Calculated properties

Q: What does HSE06 give for CdZnSb4 (P212121)?
A: The calculated least direct gap is 1.23 eV.

Task: estimate the r2SCAN+rVV10 result for Ca3MgTe2Br4 (R3m).
Answer: net magnetic moment 0.00 μB per atom

Q: What does r²SCAN give for NbMn2P12 (C2/c)?
A: The formation energy is -0.39 eV per atom.

Q: What does r²SCAN give for the (102) surface plane of Tm2BiO2 (I4/mmm)?
A: The surface energy is 0.93 J/m².

Task: estimate the r2SCAN+rVV10 result for ZnBe3Te4 (I-42m).
Answer: shear modulus 37 GPa and Young's modulus 92 GPa

Q: What does r²SCAN give for TcMnB2 (I4_1md)?
A: The volume is 9.2 Å³ per atom.

Task: estimate the Boltzmann equation in r2SCAN result for PaBeCSb (P4/nmm) (temperature: 300).
Answer: mean lattice thermal conductivity at 300 K by the Boltzmann equation in r2SCAN 9.13 W/(m K), lattice thermal conductivity in r2SCAN at 300 K in the worst direction 1.57 W/(m K), ratio of the lattice thermal conductivity in r2SCAN at 300 K in the best direction to that in the worst 8.2, mean width of the phonons, as a share of their frequency, in r2SCAN at 300 K 1.1 % and share of the lattice thermal conductivity that is tunnelling between modes at 300 K by the Boltzmann equation in r2SCAN 1.13 %

Q: What does DD-RSH-CAM with spin-orbit coupling give for rutile HfO2?
A: The calculated band gap is 6.86 eV.
Experiment gives HfO2 (phase not stated) a band gap of 6.0 eV (gate dielectric).

Q: What does HSE06+D3 give for β-Ga2O3 (C2/m)?
A: The calculated band gap is 4.34 eV.
When it is measured, the band gap is 4.9 eV (bulk).

Q: What does r²SCAN give for Ru4AlSi3 (Im-3m)?
A: The volume is 12.4 Å³ per atom.

Q: What does PBE0 give for Ra16Lu8Ta7NbO48 (Fm-3m)?
A: The net magnetic moment is 0.00 μB per atom.

Task: estimate the r²SCAN result for Ba(IO3)2 (C2/c).
Answer: volume 18.7 Å³ per atom

Q: What does PBEsol, from the optical spectrum give for Sc7O2N5 (C2/m) (wavelength: 633, thickness: 10)?
A: The plasma energy of the free electrons is 4.79 eV.

Q: What does r²SCAN give for Hf4Zr2Mo2ON (I4/mmm)?
A: The volume is 16.8 Å³ per atom.

Q: What does r²SCAN give for Zn2GeON2 (I-4m2)?
A: The density is 5.99 g/cm³, the energy above competing phases is 40 meV/atom and the cohesive energy is 3.94 eV/atom.

Task: estimate the the Bethe-Salpeter equation (on r2SCAN's bands) result for (C2H6)(CH4)(HCl)2(PBrF2) (P1).
Answer: binding energy of the lowest singlet exciton by the Bethe-Salpeter equation 2.969 eV, height of the lowest singlet exciton above the lowest triplet 1566.0 meV, best-polarised oscillator strength of the first bright exciton 0.4 per nm³, total oscillator strength of the first bright exciton 0.13 per nm³, separation of the lowest singlet from the first that isn't dark 0.000 meV and height of the first bright exciton above the lowest singlet 0.000 meV